DFT results

aqueous cleavage of the B-O bond of [B(OH)F2-OSiH3]⁻ (a cluster model of borosilicate glass) by water (helped by H3PO4), explicit solvation by 3 extra waters, 1 molar etchant, dissociative channel
functional: r2SCAN-D4/SMD//B3LYP-D4
remark: this method missed its lab check; no saddle was found, so a constrained structure stands in for it; in ωB97M-V/SMD it lies below a neighboring minimum, so is no barrier from that side
Gibbs free energy of TS2 (B–O bond formation) relative to the separated reactants at 25 °C: 45.3 kJ/mol

GaN, V(N)-B(Ga) complex, charge +1, atom: Ga with 3 N at 1.95 to 1.96 Å, 1.8 Å from the defect
functional: r2SCAN ΔSCF
remark: such values missed their lab check, which had only other elements
Ga 2p core-level shift relative to the perfect crystal: 0.39 eV
initial-state term of ΔE_B(Ga 2p) (defective minus perfect crystal): 0.74 eV
core-hole screening component of the gallium 2p XPS chemical shift vs. the defect-free crystal: -0.35 eV

tetragonal AgSb2Y (P4/nmm, tetragonal), crystal structure from r2SCAN
functional: LAK + Boltzmann transport with a constant mean free path
remark: the same calculation in r2SCAN missed its lab check; a component's sign depends on the scattering that is assumed; may not be converged; so anisotropic that a polycrystal's value can lie far from the mean
ordinary low-field Hall coefficient R_H for B ∥ a at 295 K (negative for electrons): -3.31 ×10⁻¹⁰ m³/C
normal Hall coefficient at 295 K in a weak magnetic field parallel to c (negative for n-type conduction): 1.27 ×10⁻¹⁰ m³/C
direction-averaged initial slope dρ_H/dB of the ordinary Hall resistivity at 295 K (negative if electron-like): -1.78 ×10⁻¹⁰ m³/C

amorphous InGaZnO4, O atom (bonded to 3 Ga and 1 Zn; 2.93 Å from the defect) at an O vacancy (charge +2; the missing O was bonded to 1 In, 1 Ga and 2 Zn; nearest metals Ga at 2.0 Å, Zn at 2.1 Å, Zn at 2.2 Å, In at 2.4 Å and Ga at 3.5 Å)
functional: DFT-r2SCAN
remark: such values missed their lab check; a learned potential made the glass
nuclear quadrupole coupling constant C_Q of ¹⁷O: 3.42 MHz
η_Q: 0.67

wurtzite AlN with La on 16.7% of the cation sites, with the dopants filling whole columns along c, stress-free, Al40La8N48 cell, uniform polarization reversal through the layered hexagonal structure
functional: r2SCAN+rVV10
V_TS per cation: 22.59 Å^3
(c/a)_TS: 1.209
calculated energy gap (at the transition state): 2.2 eV

Rh(Me-amd)(CO)2/CH3CH2I/H2 thermal ALD process for Rh on Rh(111), doses: 10 Pa for 2 s then 100 Pa for 10 s then 100 Pa for 10 s, with 5 s purges, Me-amd: N,N'-dimethylacetamidinate
functional: a mean-field microkinetic model on RPBE//rev-vdW-DF2 (worse than guessing on published processes)
remark: this model missed its lab check; the model has no sink for the precursor's carbon, so any that stays limits growth; unlimited, CVD-like growth from an endless supply of gas, with solid C favoured
net per-cycle Rh growth at 100 °C: 1.1 atoms/nm²

gaseous GaMe2(vinyl), name: dimethyl(vinyl)gallium
functional: ωB97M-V//ωB97X-D3(BJ)
remark: not checked against measurements; the ion is at best metastable
adiabatic electron affinity: -0.07 eV
anion VDE: 0.65 eV

an extra Ni atom in amorphous SiO2, Fermi level at mid-gap
functional: DD-PBE0 on r2SCAN geometries
remark: not checked against measurements; a learned potential made the glass
energetically favored charge state: 1 e